Simulation summary

- tetragonal Fe3PtNi4 intermetallic in I4/mmm: PBEsol+DMFT long-time d-shell moment in the paramagnet (maximum over sites) 2.451 μ_B, largest instantaneous d-shell magnetic moment 2.708 μ_B
- tetragonal Fe3Ni3Pt intermetallic in I4mm: PBEsol+DMFT long-time d-shell moment in the paramagnet (maximum over sites) 2.486 μ_B, largest instantaneous d-shell magnetic moment 2.718 μ_B
- Co3PtNi2, (001) film, about 10 Å thick, with Ru for the outermost Co: PBEsol+DMFT long-time d-shell moment in the paramagnet (maximum over sites) 1.061 μ_B, largest instantaneous d-shell magnetic moment 1.740 μ_B, quasi-particle mass in units of the bare band mass 2.262
- perovskite strontium ferrate(IV), Ga atom occupying a Fe lattice site (Ga_Fe), 1 out of 7: PBEsol+DMFT long-time d-shell moment in the paramagnet (maximum over sites) 3.587 μ_B, largest instantaneous d-shell magnetic moment 3.767 μ_B
- Fe2Pd in Fd-3m, neutral Fe-on-Pd antisite, 24-atom cell: PBEsol+DMFT long-time d-shell moment in the paramagnet (maximum over sites) 2.660 μ_B, largest instantaneous d-shell magnetic moment 2.850 μ_B
- TaCo4Cu in F-43m, neutral Co vacancy, 24-atom cell: PBEsol+DMFT long-time d-shell moment in the paramagnet (maximum over sites) 0.569 μ_B, largest instantaneous d-shell magnetic moment 1.532 μ_B
- Cu3Au-type MnNi3, Mo atom occupying a Ni lattice site (Mo_Ni), 4.17% Mo doping: PBEsol+DMFT long-time d-shell moment in the paramagnet (maximum over sites) 3.430 μ_B, largest instantaneous d-shell magnetic moment 3.611 μ_B
- cubic HfCrRuAl intermetallic in F-43m, neutral vacant Ru site (Va_Ru), 32-atom supercell: PBEsol+DMFT long-time d-shell moment in the paramagnet (maximum over sites) 3.383 μ_B, largest instantaneous d-shell magnetic moment 3.630 μ_B